Simulation summary

Q: What does HSE06 on r²SCAN geometries give for an O atom (bonded to 4 Ga; to 3 Ga without the defect; 3.50 Å from the defect) at an O vacancy with one H 3.2 Å away (charge -1; as H on metal; the missing O was bonded to 3 Ga; the metals nearest to the vacant site are Ga at 1.6 Å, In at 1.8 Å, Ga at 2.1 Å, Ga at 3.1 Å and Ga at 3.4 Å) in amorphous In-Ga oxide (In:Ga = 1:5) (remark: such values missed their lab check; a learned potential made the glass; metals trap two of the electrons, and in HSE06 such forms are almost never as stable as charge +1)?
A: The quadrupole coupling C_Q of ¹⁷O is 2.64 MHz.

Q: What does DFT (r2SCAN) give for an O atom (bonded to 1 In and 4 Zn; 3.98 Å from the defect) at interstitial H (charge -1; as a hydroxyl; nearest metals Zn at 2.2 Å, Zn at 2.5 Å, Zn at 2.6 Å, In at 2.8 Å and In at 2.9 Å) in amorphous In-Zn oxide (In:Zn = 1:2) (remark: such values missed their lab check; a learned potential made the glass; it may ionize in a larger cell; metals trap two of the electrons, and in HSE06 such forms are almost never as stable as charge +1)?
A: The quadrupole coupling C_Q of ¹⁷O is 1.28 MHz and the field-gradient asymmetry η is 0.67.

Q: What does LAK on r²SCAN geometries give for an O atom (bonded to 3 In and 1 Ga; to 2 In and 1 Ga without the defect; 2.48 Å from the defect) at an O vacancy with one H 2.2 Å away (charge -1; as H on metal; the missing O was bonded to 2 Ga and 1 Zn; the metals nearest to the vacant site are Ga at 1.6 Å, Ga at 1.6 Å, Zn at 2.1 Å, Ga at 3.2 Å and Zn at 3.4 Å) in amorphous InGaZnO$_4$ cooled from the melt at 3 K/ps (remark: such values missed their lab check; a learned potential made the glass; metals trap two of the electrons, and in HSE06 such forms are almost never as stable as charge +1)?
A: The quadrupole coupling C_Q of ¹⁷O is 3.76 MHz.

Task: estimate the HSE06 on r²SCAN geometries result for an O atom (bonded to 2 Ga and 1 Zn; 3.65 Å from the defect) at interstitial H (charge +1; as a hydroxyl; nearest metals Zn at 2.3 Å, Ga at 2.6 Å, In at 2.6 Å, In at 2.7 Å and Ga at 2.9 Å) in non-crystalline In–Ga–Zn oxide with [In]:[Ga]:[Zn] = 2:3:1 (remark: such values missed their lab check; a learned potential made the glass; the sign means little, as η is near 1).
Answer: quadrupole coupling C_Q of ¹⁷O -4.58 MHz

Task: estimate the LAK on r²SCAN geometries result for an O atom (bonded to 3 In and 1 Ga; 2.81 Å from the defect) at an O vacancy (charge +2; the missing O was bonded to 2 In and 1 Ga; nearest metals Ga at 2.1 Å, In at 2.4 Å, In at 2.4 Å, In at 3.5 Å and Ga at 3.7 Å) in non-crystalline In–Ga–Zn oxide with [In]:[Ga]:[Zn] = 3:2:1 (remark: such values missed their lab check; a learned potential made the glass; the sign means little, as η is near 1).
Answer: quadrupole coupling C_Q of ¹⁷O -2.34 MHz

Task: estimate the DFT (r2SCAN) result for an O atom (bonded to 2 Ga at 1.81 to 1.82 Å) in non-crystalline In–Ga–Zn oxide with [In]:[Ga]:[Zn] = 1:3:2 (defect-free, melt-quenched sample 8) (remark: such values missed their lab check; a learned potential made the glass).
Answer: quadrupole coupling C_Q of ¹⁷O -4.73 MHz and field-gradient asymmetry η 0.63

Task: estimate the DFT (r2SCAN) result for an O atom (bonded to 4 In; 3.05 Å from the defect) at an O vacancy (charge 0; the missing O was bonded to 3 In; nearest metals In at 1.6 Å, In at 1.7 Å, In at 2.0 Å and In at 3.8 Å) in amorphous In-Zn mixed oxide with a molar In-to-Zn ratio of 5:1 (remark: such values missed their lab check; a learned potential made the glass).
Answer: quadrupole coupling C_Q of ¹⁷O -1.70 MHz and field-gradient asymmetry η 0.87

Q: What does DFT (r2SCAN) give for an O atom (bonded to 1 In, 2 Ga and 1 Zn; 2.43 Å from the defect) at interstitial H (charge -1; as H on metal; nearest metals Ga at 1.7 Å, Ga at 1.8 Å, Ga at 2.6 Å, Zn at 2.7 Å and In at 3.1 Å) in non-crystalline In–Ga–Zn oxide with [In]:[Ga]:[Zn] = 1:4:1 (remark: such values missed their lab check; a learned potential made the glass; usually not the lowest form at this charge)?
A: The quadrupole coupling C_Q of ¹⁷O is -3.25 MHz and the field-gradient asymmetry η is 0.75.